Simulation summary

r²SCAN predicts that Mo substituting for W in Nb4WC2N3 (space group P-6m2) (1 in every 4 substituted) has a substitutional energy of -0.10 eV.